DFT results

Q: What does PBE+U give for Rb4MnFe3F12 (space group Cmmm)?
A: The net magnetization is 0.85 μB per atom.